DFT results

When tetragonal SiTe4Tl2Zn (I-42m) is calculated with PET-OMat-S (machine-learned potential), the C44 is 9.05 GPa, the Poisson's ratio (Hill) is 0.284, the polycrystalline longitudinal elastic wave velocity v_l is 2.286 km/s, the S-wave velocity of the polycrystalline material is 1.256 km/s and the θ_D^el is 131.3 K.
When monoclinic F5GaSr (C2/c) is calculated with SG4, the theoretical largest gap near E_F is 6.056 eV and the theoretical ε(lowest unoccupied) − ε(highest occupied) is 6.056 eV.
We ran HISS on trigonal Ni2RuSi4W2 (11-20) (P3m1) (3.9 Å film) and found that its electron work function is 4.7 eV.
When Hf3NbC2Si2 (P3m1) is calculated with DFT (LDA), the near-Fermi-level density of states (DOS, window half-width ≈ 0.4 eV) is 0.411 states/eV per atom.
We ran DFT-r2SCAN on monoclinic AsS2SeTl3 (Cm) and found that its directionally averaged hole effective mass (harmonic mean) is 0.683 m_e.
We ran DFT-PBEsol on NiAs-type titanium monosulfide and found that its near-Fermi-level density of states (DOS, window half-width ≈ 0.2 eV) is 0.560 states/eV per atom and its mean Fermi speed is 2.758 10⁵ m/s.
When orthorhombic ordered BaMgSi0.5Ge0.5 (Pmc2_1) is calculated with MACE-MPA-0 (machine-learned potential), the formation energy is -0.4 eV/atom.
We ran BLYP on Ni substituting for Rh in AcRhH6 (R-3m) (1 in 4) and found that its theoretical largest gap near E_F is 1.879 eV and its theoretical ε(lowest unoccupied) − ε(highest occupied) is 0.000 eV.